Calculated properties

Calculations on neutral V_{Ca} in calcite (calcium carbonate) (40-atom cell, chemical potentials of the pure elements) with WC (remark: doubtful: it includes the strain energy of another functional's geometry) yield a formation energy of 10.34 eV.
Calculations on Ti₃MoSi₂C₆ (100) in #5 (film thickness 9.7 Å) with r2SCAN yield a surface energy of 1.56 J/m2.
With SevenNet-l3i5+D3(BJ) (machine-learned potential), we obtain for a free-standing 2D crystal of ordered Hf₀.₆Zr₀.₄S₂ in #12 (number of layers: 1) a formation energy of -1.58 eV/atom.
Calculations on neutral In_{P} (site 2 of 4) in ordered In₀.₇₅Ga₀.₂₅P in #160 (32-atom cell, chemical potentials of the pure elements) with PBEsol+D3 (remark: doubtful: it includes the strain energy of another functional's geometry) yield a formation energy of 2.13 eV.
Calculations on neutral S_{Te} in Hf₂SSe₂Te in #156 (24-atom cell, chemical potentials of the pure elements) with optB88-vdW (remark: doubtful: it includes the strain energy of another functional's geometry) yield a formation energy of -1.42 eV.
Calculations on a free-standing 2D crystal of Sb₂SSeTe in #160 (number of layers: 1) with r2SCAN+D3(BJ) (remark: doubtful) yield an electron affinity of 4.47 eV.
Calculations on Ag₅Al in #10 with PBE yield a mean distance from Ag to its 12 nearest neighbours of 2.917 Å.
Calculations on the (10-10) surface of CaGa2 in P63/mmc (3.8 Å film) with LDA yield a work function of 3.18 eV.